orthorhombic BiVO4 by HSE → calculated band gap 3.73 eV
orthorhombic Sr3Pd2Sb3 (space group Cmcm, no. 63) by r2SCAN+rVV10 → resistivity times mean free path along worst axis 56.4 ×10⁻¹⁶ Ω m²
monoclinic La2Ru3B5 (space group C2, no. 5) by r²SCAN (remark: metallic, and in good metals electrons carry most of the heat) → bulk over shear modulus 2.25, longitudinal sound speed 5.87 km/s, transverse sound speed 3.10 km/s, mean sound speed 3.47 km/s, Debye temperature 424 K, minimum lattice thermal conductivity 1.1 W/(m K)
delta-UO3 by r²SCAN → mean Bader basin volume (U) 14.5 Å³, mean Bader basin volume (O) 17.2 Å³
CrPd15Sn4 (space group P4/mmm) by r²SCAN → states at the Fermi level per eV per atom of its element (Cr 3d) 1.88, states at the Fermi level per eV per atom of its element (Pd 4d) 0.35, states at the Fermi level per eV per atom of its element (Sn 5s) 0.042, states at the Fermi level per eV per atom of its element (Sn 5p) 0.18
LaZn4Ge3 (space group P4/mmm) by r²SCAN → absorption of a small sphere in water (400 to 700 nm) 12 μm²/μm³, absorption of a small sphere in water (700 to 1350 nm) 3.4 μm²/μm³
tetragonal Ti2WFe5B2 (space group P4/mbm, no. 127), 57Fe Mössbauer spectroscopy by r²SCAN → mean isomer shift against α-iron -0.16 mm/s
triclinic SrCaCu(PO4)2 (space group P-1, no. 2) by r2SCAN shifted to the HSE06 gap → onset of direct absorption at 1 per μm 4.22 eV, calculated onset above band gap 0.00 eV, onset of direct absorption at 10 per μm 4.89 eV, direct absorption at 589 nm 0.00 per μm, efficiency of an ideal solar cell 0.5 μm thick by direct absorption 0.0 %
monoclinic Rb3TlCl6 (space group P2_1/c, no. 14) by r2SCAN with spin–orbit coupling → valence spin splitting 0.00 meV, valence spin splitting coefficient α 0.00 eV Å, conduction spin splitting 0.00 meV, conduction spin splitting coefficient α 0.00 eV Å
monoclinic Mn2BrCl3 (space group C2/m, no. 12) by r2SCAN+U+rVV10 shifted to the HSE06 gap → onset of direct absorption at 1 per μm 5.31 eV, calculated onset above band gap 1.02 eV, onset of direct absorption at 10 per μm 6.02 eV, direct absorption at 589 nm 0.00 per μm, efficiency of an ideal solar cell 0.5 μm thick by direct absorption 0.0 %
FeIrP (space group F-43m) by r²SCAN → formation energy -0.30 eV per atom
Ag2BeSnS4 (space group I-42m) by r²SCAN → distance to the next valence band 0.00 eV
KYb(CO3)2 (space group C2/c) by r²SCAN → mean Bader charge (K) 0.89 e, mean Bader charge (Yb) 2.26 e, mean Bader charge (C) 2.37 e, mean Bader charge (O) -1.32 e
rhombohedral NaSr3NbO6 (space group R-3c, no. 167) by r²SCAN → mean electron effective mass 1.70 electron masses
trigonal Ba3SrIr2O9 (space group P-3m1, no. 164) by r²SCAN → sizes of spin moments (with spin-orbit coupling, Ir) 0.74 μB, sizes of spin moments (with spin-orbit coupling, O) 0.14 μB, net spin moment (with spin-orbit coupling) 3.64 μB per formula unit
tetragonal Y2Rh4GaGe3 (space group P-4m2, no. 115) by r²SCAN → shear modulus 37.3 GPa, Young's modulus 103 GPa, Poisson ratio 0.39, density 8.32 g/cm³, hydrostatic bulk modulus 151 GPa, universal anisotropy index 0.22